DFT results

1. monoclinic ZrO2, lanthanum atom occupying a zirconium lattice site (LaZr), charge +1, spin 1, about C1 symmetry, nucleus: Zr with 7 O at 2.05 to 2.21 Å, 2.05 Å from the atom with the most spin: PBEsol on HSE06 geometries (remark: a lower, rearranged state exists) quadrupole coupling eQVzz/h of ⁹¹Zr 14.5 MHz, net spin on the atom (in its Voronoi cell) -0.016 electrons